First-principles data

Within DFT-HSE06, a vacancy of Te next to interstitial H in zinc-blende CdTe (F-43m) is found to have a transition level above valence band (+3/+1) of 0.07 eV, a transition level below conduction band (+3/+1) of 1.44 eV, a transition level above valence band (+1/-1) of 1.48 eV and a transition level below conduction band (+1/-1) of 0.04 eV. Pb_{Bi} in bismuth indium molybdenum oxide Bi3InMo2O12 (C2/c, #15) (site 4e at 0 0.16 0.25) was studied in r2SCAN with HSE06 band edges, where its transition level above valence band (0/-1) equals 0.94 eV and its transition level below conduction band (0/-1) equals 3.02 eV. Within DD-RSH-CAM, B vacancy in C2H9BKN (P21/c) is found to have a transition level above valence band (+1/0) of 4.77 eV, a transition level below conduction band (+1/0) of 2.75 eV, a transition level above valence band (0/-1) of 5.79 eV and a transition level below conduction band (0/-1) of 1.72 eV. H_{i} in wurtzite GaN was studied in DFT-HSE06, where its transition level above valence band (+1/-1) equals 2.83 eV and its transition level below conduction band (+1/-1) equals 0.37 eV. Within DFT-HSE06, the (H_{i} + C_{Al}) complex in sapphire (Al2O3) (remark: C_Al–H_i(-4) can rearrange into a lower defect; some electrons of C_Al–H_i(-4) may be the host's own; C_Al–H_i(-4) may not be converged; the host may rearrange around C_Al–H_i(-3)) is found to have a transition level above valence band (-3/-4) of 7.34 eV and a transition level below conduction band (-3/-4) of 0.77 eV. N_{O} in BaGa2Si2O8 (C2/c, #15) (site 8f at 0.14 0.12 0.73) was studied in r2SCAN with HSE06 band edges, where its transition level above valence band (+1/0) equals 1.43 eV, its transition level below conduction band (+1/0) equals 4.57 eV, its transition level above valence band (0/-1) equals 3.16 eV and its transition level below conduction band (0/-1) equals 2.84 eV. Within DD-RSH-CAM, Li_{Zn} in ordoñezite (ZnSb2O6) (remark: further charges may be stable) is found to have a transition level above valence band (0/-1) of 1.64 eV and a transition level below conduction band (0/-1) of 2.46 eV. Within r2SCAN with HSE06 band edges, Si vacancy in Cu2MgSiSe4 (Pmn21) (remark: further charges may be stable) is found to have a transition level above valence band (+2/+1) of 0.28 eV, a transition level below conduction band (+2/+1) of 1.83 eV, a transition level above valence band (-2/-3) of 1.81 eV and a transition level below conduction band (-2/-3) of 0.29 eV. Within r2SCAN with HSE06 band edges, Sm on the Sn site in Be2GeP4Sn (I-4) (remark: 4f levels left out) is found to have a transition level above valence band (+1/0) of 0.18 eV, a transition level below conduction band (+1/0) of 1.45 eV, a transition level above valence band (0/-1) of 0.31 eV and a transition level below conduction band (0/-1) of 1.31 eV. Within DFT-HSE06, S vacancy in CdS (P63mc) (site 2a at 0 0 0.19) is found to have a transition level above valence band (+2/0) of 1.32 eV and a transition level below conduction band (+2/0) of 0.86 eV. V_{O} in bismuth magnesium oxide Bi2MgO5 (Pbca, #61) (site 8c at 0.03 0.68 0.69) was studied in r2SCAN with HSE06 band edges (remark: further charges may be stable), where its transition level above valence band (+2/+1) equals 0.93 eV, its transition level below conduction band (+2/+1) equals 0.73 eV, its transition level above valence band (+1/0) equals 1.01 eV and its transition level below conduction band (+1/0) equals 0.65 eV. Within r2SCAN with HSE06 band edges, Te on Zn's site in Zn5TeSe4 (I-4m2) (site 4e at 0 0 0.19) (remark: further charges may be stable) is found to have a transition level above valence band (+2/+1) of 0.35 eV, a transition level below conduction band (+2/+1) of 1.72 eV, a transition level above valence band (+1/0) of 0.69 eV, a transition level below conduction band (+1/0) of 1.38 eV, a transition level above valence band (0/-2) of 1.80 eV and a transition level below conduction band (0/-2) of 0.26 eV.